DFT results

LDA predicts that ordered Ta0.5Nb0.5P (No. 7) (remark: doubtful: it includes the strain energy of another functional's geometry) has an energy of mixing ΔE_mix (reference states: NbP and TaP, both in space group I41md) of -1.225 meV per atom.